Calculated properties

compound & space group & method & remark & ω_max(Γ) [cm-1] \\
\hline
Ga2AlTi6N3 & No. 12 & PET-MAD-S 1.6 (machine-learned potential) & without LO-TO splitting & 598 \\